{"compound": "α-Al2O3", "space_group": "R-3c", "system": "C on Al's site next to a vacancy of Al, charge +3, C3 symmetry, atom: the defect's C, with 3 O as neighbours", "method": "r2SCAN meta-GGA", "remark": "the ground state's spin is unsure", "single-atom (Einstein) wavenumber (stiffest axis, with all other atoms held) [cm-1]": 1284, "single-atom (Einstein) wavenumber (middle axis, with all other atoms held) [cm-1]": 1279, "single-atom (Einstein) wavenumber (softest axis, with all other atoms held) [cm-1]": 719}
{"compound": "h-boron nitride", "system": "Be_B–N_B complex, at the measured lattice, charge +1, Cs symmetry, atom: the defect's N, with 3 N as neighbours", "method": "r2SCAN meta-GGA", "single-atom (Einstein) wavenumber (stiffest axis, with all other atoms held) [cm-1]": 1172, "single-atom (Einstein) wavenumber (middle axis, with all other atoms held) [cm-1]": 1058, "single-atom (Einstein) wavenumber (softest axis, with all other atoms held) [cm-1]": 612}
{"compound": "monoclinic zirconium(IV) oxide", "space_group": "P2₁/c", "system": "Si_Zr–V_O complex, charge 0, at a 3-fold site of O, C1 symmetry, atom: the defect's Si, with 3 O as neighbours", "method": "r2SCAN meta-GGA", "single-atom (Einstein) wavenumber (stiffest axis, with all other atoms held) [cm-1]": 492, "single-atom (Einstein) wavenumber (middle axis, with all other atoms held) [cm-1]": 432, "single-atom (Einstein) wavenumber (softest axis, with all other atoms held) [cm-1]": 385}
{"compound": "ZrSiO4", "space_group": "I41/amd", "system": "vacancy of Si next to interstitial H, charge -3, C1 but nearly Cs symmetry, atom: the defect's H, with 1 O as neighbours", "method": "r2SCAN meta-GGA", "single-atom (Einstein) wavenumber (stiffest axis, with all other atoms held) [cm-1]": 3356, "single-atom (Einstein) wavenumber (middle axis, with all other atoms held) [cm-1]": 987, "single-atom (Einstein) wavenumber (softest axis, with all other atoms held) [cm-1]": 450}
{"compound": "aluminium nitride", "system": "Be_Al–V_N complex, charge 0, Cs symmetry, atom: the defect's Be, with 3 N as neighbours", "method": "PBEsol at r2SCAN's lattice", "single-atom (Einstein) wavenumber (stiffest axis, with all other atoms held) [cm-1]": 672}
{"compound": "cubic Y2O3", "space_group": "Ia-3", "system": "Si on Y's site, charge +2, C1 but nearly C2 symmetry, atom: the defect's Si, with 4 O as neighbours", "method": "r2SCAN meta-GGA", "single-atom (Einstein) wavenumber (stiffest axis, with all other atoms held) [cm-1]": 591, "single-atom (Einstein) wavenumber (middle axis, with all other atoms held) [cm-1]": 574, "single-atom (Einstein) wavenumber (softest axis, with all other atoms held) [cm-1]": 555}
{"compound": "3C-SiC", "space_group": "F-43m", "system": "C on Si's site next to O on C's site, 3C polytype, charge +2, C3v symmetry, atom: the defect's C, with 3 C as neighbours", "method": "r2SCAN meta-GGA", "single-atom (Einstein) wavenumber (stiffest axis, with all other atoms held) [cm-1]": 836, "single-atom (Einstein) wavenumber (middle axis, with all other atoms held) [cm-1]": 835, "single-atom (Einstein) wavenumber (softest axis, with all other atoms held) [cm-1]": 703}
{"compound": "baddeleyite-type hafnium(IV) oxide", "system": "Ba_Hf–S_O complex, charge +4, at a 3-fold site of O, C1 symmetry, atom: the defect's S, with 3 O, 3 Hf and 1 Ba as neighbours", "method": "r2SCAN meta-GGA", "single-atom (Einstein) wavenumber (stiffest axis, with all other atoms held) [cm-1]": 659, "single-atom (Einstein) wavenumber (middle axis, with all other atoms held) [cm-1]": 616, "single-atom (Einstein) wavenumber (softest axis, with all other atoms held) [cm-1]": 560}